Simulation summary

crystal  space group  functional  calculated band-gap energy [eV]
Rb3YSb2O6  #164  HSE06  3.86
Zr8Fe2Ni  C2/m  r2SCAN  0.00
NaCe3Br8  R-3m  HSE06  0.00
PuO(AsO4)  C2/c  HSE06  2.87
TiWSi  #62  r2SCAN  0.00
lead zirconate  #148  GW (G₀W₀@r2SCAN)  4.43
LaYZn2As2O2  #99  HSE06  1.58
C9H7BrCuN3O2  P-1  r2SCAN+rVV10  1.18